Formula  Case  Theory  Remark  Result
amorphous mixed oxide of indium, gallium and zinc in the atomic proportions 1:3:6  O atom (bonded to 2 Ga and 1 Zn at 1.87 to 1.97 Å), defect-free, quenched sample 7  HSE06 on r2SCAN geometries  such values missed their lab check; a learned potential made the glass; the sign means little, as η is near 1  oxygen-17 quadrupolar coupling C_Q 4.10 MHz
amorphous mixed oxide of indium, gallium and zinc in the atomic proportions 1:1:2  O atom (bonded to 4 Zn at 1.93 to 2.06 Å), defect-free, quenched sample 8  r²SCAN  such values missed their lab check; a learned potential made the glass  oxygen-17 quadrupolar coupling C_Q -2.64 MHz; quadrupolar asymmetry 0.82
amorphous indium-gallium oxide (1:2 In:Ga)  O atom (bonded to 3 Ga; 2.88 Å from the defect) at an O vacancy holding one H (charge +1; as H on metal; the missing O was bonded to 3 Ga; nearest metals Ga at 1.6 Å, Ga at 2.8 Å, Ga at 2.9 Å, In at 3.1 Å and Ga at 3.5 Å)  r²SCAN  such values missed their lab check; a learned potential made the glass  oxygen-17 quadrupolar coupling C_Q 5.20 MHz; quadrupolar asymmetry 0.75
amorphous mixed oxide of indium, gallium and zinc in the atomic proportions 2:3:1  O atom (bonded to 2 In and 1 Ga; 3.99 Å from the defect) at an O vacancy holding one H (charge -1; as H on metal; the missing O was bonded to 1 In, 2 Ga and 1 Zn; nearest metals Ga at 1.6 Å, Ga at 1.8 Å, Zn at 2.5 Å, In at 2.8 Å and Ga at 3.3 Å)  LAK on r2SCAN geometries  such values missed their lab check; a learned potential made the glass; metals trap two of the electrons, and in HSE06 such forms are almost never as stable as charge +1  oxygen-17 quadrupolar coupling C_Q -2.32 MHz
amorphous mixed oxide of indium, gallium and zinc in the atomic proportions 5:1:6  O atom (bonded to 1 In and 3 Zn; 2.61 Å from the defect) at an O vacancy holding two H (charge +2; as one H on metal and a hydroxyl; the missing O was bonded to 2 In and 1 Ga; nearest metals Ga at 1.8 Å, In at 2.3 Å, In at 2.4 Å, Zn at 3.4 Å and Zn at 3.7 Å)  HSE06 on r2SCAN geometries  such values missed their lab check; a learned potential made the glass; the sign means little, as η is near 1  oxygen-17 quadrupolar coupling C_Q 4.13 MHz
amorphous indium-zinc oxide (1:1 In:Zn)  O atom (bonded to 4 In; 3.75 Å from the defect) at interstitial H (charge +1; as a hydroxyl; nearest metals In at 2.6 Å, Zn at 2.6 Å, In at 2.6 Å, In at 2.7 Å and In at 3.2 Å)  HSE06 on r2SCAN geometries  such values missed their lab check; a learned potential made the glass  oxygen-17 quadrupolar coupling C_Q 2.72 MHz
amorphous indium-zinc oxide (2:1 In:Zn)  O atom (bonded to 3 In and 1 Zn; 2.74 Å from the defect) at an O vacancy holding one H (charge -1; as H on metal; the missing O was bonded to 3 In; nearest metals In at 1.8 Å, In at 2.1 Å, In at 2.7 Å, In at 3.5 Å and In at 3.6 Å)  LAK on r2SCAN geometries  such values missed their lab check; a learned potential made the glass; it may ionize in a larger cell; metals trap two of the electrons, and in HSE06 such forms are almost never as stable as charge +1  oxygen-17 quadrupolar coupling C_Q 2.96 MHz
a-Ga₂O₃  O atom (bonded to 3 Ga at 1.82 to 1.99 Å) (the lower in coupling of 2 such), defect-free, quenched sample 8  HSE06 on r2SCAN geometries  such values missed their lab check; a learned potential made the glass  oxygen-17 quadrupolar coupling C_Q 5.28 MHz
amorphous In-Ga-Zn oxide (In:Ga:Zn = 1:4:1)  O atom (bonded to 3 Ga; 2.80 Å from the defect) at an O vacancy holding one H (charge +1; as H on metal; the missing O was bonded to 3 Ga; nearest metals Ga at 1.8 Å, Ga at 2.0 Å, Ga at 2.5 Å, Ga at 3.4 Å and In at 3.6 Å)  LAK on r2SCAN geometries  such values missed their lab check; a learned potential made the glass  oxygen-17 quadrupolar coupling C_Q 4.70 MHz
amorphous indium-gallium oxide (2:1 In:Ga)  O atom (bonded to 3 In at 2.05 to 2.14 Å), defect-free, quenched sample 7  r²SCAN  such values missed their lab check; a learned potential made the glass  oxygen-17 quadrupolar coupling C_Q 4.78 MHz; quadrupolar asymmetry 0.48
amorphous indium-zinc oxide (5:1 In:Zn)  O atom (bonded to 4 In at 2.05 to 2.30 Å), defect-free, quenched sample 3  HSE06 on r2SCAN geometries  such values missed their lab check; a learned potential made the glass  oxygen-17 quadrupolar coupling C_Q 2.33 MHz
amorphous indium-zinc oxide (1:5 In:Zn)  O atom (bonded to 5 Zn at 1.99 to 2.21 Å), defect-free, quenched sample 4  r²SCAN  such values missed their lab check; a learned potential made the glass  oxygen-17 quadrupolar coupling C_Q 1.72 MHz; quadrupolar asymmetry 0.49
amorphous indium-zinc oxide (1:3 In:Zn)  O atom (bonded to 3 In and 1 Zn; 3.78 Å from the defect) at interstitial H (charge -1; as H on metal; nearest metals Zn at 1.6 Å, Zn at 1.7 Å, Zn at 2.7 Å, In at 2.9 Å and Zn at 3.2 Å)  LAK on r2SCAN geometries  such values missed their lab check; a learned potential made the glass; usually not the lowest form at this charge; includes a lasting rearrangement of the glass  oxygen-17 quadrupolar coupling C_Q 2.13 MHz
amorphous mixed oxide of indium, gallium and zinc in the atomic proportions 4:1:1  O atom (bonded to 3 In and 1 Zn; 2.73 Å from the defect) at an O vacancy holding one H (charge +1; as H on metal; the missing O was bonded to 3 In and 1 Zn; nearest metals In at 2.2 Å, In at 2.3 Å, Zn at 2.5 Å, In at 2.6 Å and Ga at 3.3 Å)  HSE06 on r2SCAN geometries  such values missed their lab check; a learned potential made the glass  oxygen-17 quadrupolar coupling C_Q 2.47 MHz
amorphous Ga-Zn oxide (Ga:Zn = 1:2)  O atom (bonded to 1 Ga and 2 Zn at 1.84 to 2.12 Å), defect-free, quenched sample 4  HSE06 on r2SCAN geometries  such values missed their lab check; a learned potential made the glass  oxygen-17 quadrupolar coupling C_Q 3.32 MHz
a-InGaZnO₄ model prepared by cooling at 3 K/ps  O atom (bonded to 2 Ga and 1 Zn; 2.90 Å from the defect) at an O vacancy (charge +2; the missing O was bonded to 1 Ga and 2 Zn; nearest metals Zn at 2.2 Å, Ga at 2.7 Å, Zn at 2.8 Å, Zn at 3.0 Å and Ga at 3.5 Å)  HSE06 on r2SCAN geometries  such values missed their lab check; a learned potential made the glass; includes a lasting rearrangement of the glass  oxygen-17 quadrupolar coupling C_Q 5.13 MHz
amorphous gallium-zinc oxide (2:1 Ga:Zn)  O atom (bonded to 3 Ga; 3.10 Å from the defect) at an O vacancy (charge +2; the missing O was bonded to 2 Ga and 2 Zn; nearest metals Ga at 2.1 Å, Ga at 2.3 Å, Zn at 2.4 Å, Zn at 2.7 Å and Ga at 3.6 Å)  HSE06 on r2SCAN geometries  such values missed their lab check; a learned potential made the glass; the sign means little, as η is near 1  oxygen-17 quadrupolar coupling C_Q 4.15 MHz
amorphous gallium-zinc oxide (5:1 Ga:Zn)  O atom (bonded to 2 Ga and 1 Zn; 3.40 Å from the defect) at interstitial H (charge -1; as H on metal; nearest metals Ga at 1.6 Å, Ga at 2.6 Å, Ga at 2.7 Å, Ga at 2.8 Å and Zn at 2.9 Å)  r²SCAN  such values missed their lab check; a learned potential made the glass; usually not the lowest form at this charge  oxygen-17 quadrupolar coupling C_Q 5.96 MHz; quadrupolar asymmetry 0.11
amorphous In-Ga-Zn oxide (In:Ga:Zn = 2:1:3)  O atom (bonded to 2 Ga and 2 Zn; 2.29 Å from the defect) at an O vacancy (charge +2; the missing O was bonded to 2 Ga and 2 Zn; nearest metals Ga at 2.1 Å, Zn at 2.2 Å, Zn at 2.4 Å, Ga at 2.4 Å and Zn at 3.2 Å)  r²SCAN  such values missed their lab check; a learned potential made the glass  oxygen-17 quadrupolar coupling C_Q -3.32 MHz; quadrupolar asymmetry 0.39
amorphous mixed oxide of indium, gallium and zinc in the atomic proportions 1:2:1  O atom (bonded to 2 In and 1 Zn; to 2 In and 2 Ga without the defect; 1.90 Å from the defect) at an O vacancy (charge +2; the missing O was bonded to 1 In and 2 Zn; nearest metals Zn at 2.0 Å, In at 2.0 Å, Zn at 2.1 Å, Ga at 3.5 Å and In at 3.7 Å)  r²SCAN  such values missed their lab check; a learned potential made the glass; includes a lasting rearrangement of the glass  oxygen-17 quadrupolar coupling C_Q 5.69 MHz; quadrupolar asymmetry 0.57
amorphous indium-gallium oxide (1:1 In:Ga)  O atom (bonded to 2 In and 1 Ga; 3.67 Å from the defect) at interstitial H (charge -1; as a hydroxyl; nearest metals Ga at 2.4 Å, In at 2.7 Å, In at 2.8 Å, Ga at 3.0 Å and Ga at 3.1 Å)  LAK on r2SCAN geometries  such values missed their lab check; a learned potential made the glass; it may ionize in a larger cell; metals trap two of the electrons, and in HSE06 such forms are almost never as stable as charge +1  oxygen-17 quadrupolar coupling C_Q 3.87 MHz
amorphous mixed oxide of indium, gallium and zinc in the atomic proportions 3:1:1  O atom (bonded to 3 In; to 4 In without the defect; 3.62 Å from the defect) at an O vacancy holding two H (charge 0; as two H on metals; the missing O was bonded to 2 In and 1 Ga; nearest metals In at 1.8 Å, Ga at 2.0 Å, In at 2.9 Å, Zn at 3.1 Å and In at 3.3 Å)  LAK on r2SCAN geometries  such values missed their lab check; a learned potential made the glass; includes a lasting rearrangement of the glass  oxygen-17 quadrupolar coupling C_Q 3.44 MHz
amorphous mixed oxide of indium, gallium and zinc in the atomic proportions 5:1:3  O atom (bonded to 3 In and 1 Zn; 3.19 Å from the defect) at an O vacancy with one H 2.5 Å away (charge -1; as H on metal; the missing O was bonded to 3 In and 1 Zn; the metals nearest to the vacant site are In at 1.6 Å, In at 1.8 Å, Zn at 2.7 Å, In at 2.7 Å and In at 3.3 Å)  r²SCAN  such values missed their lab check; a learned potential made the glass; metals trap two of the electrons, and in HSE06 such forms are almost never as stable as charge +1  oxygen-17 quadrupolar coupling C_Q 3.40 MHz; quadrupolar asymmetry 0.16
amorphous mixed oxide of indium, gallium and zinc in the atomic proportions 1:1:4  O atom (bonded to 2 In and 2 Zn; 3.38 Å from the defect) at an O vacancy (charge 0; the missing O was bonded to 1 In, 1 Ga and 2 Zn; nearest metals Ga at 1.6 Å, Zn at 1.7 Å, In at 2.1 Å, Zn at 2.6 Å and Ga at 3.3 Å)  r²SCAN  such values missed their lab check; a learned potential made the glass  oxygen-17 quadrupolar coupling C_Q 2.78 MHz; quadrupolar asymmetry 0.38